KBiScOsO$_{6}$ (P2$_{1}$) / HSE06 / calculated least direct gap: 2.23 eV / density: 7.34 g/cm³